First-principles data

LDA (VWN) predicts that WPd3 [I4/mmm, No. 139] (P = 10 GPa) has a mean density of states in a window of roughly ±0.2 eV centred on E_F of 0.640 states/eV per atom and a mean Fermi speed of 4.025 10⁵ m/s.

LDA predicts that TaCo [Cmcm, No. 63] has a mean density of states in a window of roughly ±0.2 eV centred on E_F of 0.536 states/eV per atom and a mean Fermi speed of 2.862 10⁵ m/s.

HSEsol+SOC gives MgCuAl [P-62m, No. 189] a mean density of states in a window of roughly ±0.2 eV centred on E_F of 0.288 states/eV per atom.

optB88-vdW predicts that ordered Hf0.5Ti0.5SeTe [P3m1, No. 156] (+2% biaxial strain in (0001), no Poisson relaxation) has a mean density of states in a window of roughly ±0.2 eV centred on E_F of 0.290 states/eV per atom, a strain energy of 6.993 meV per atom and an average in-plane stress (σ_xx + σ_yy)/2 (tensile > 0) of 2.136 GPa.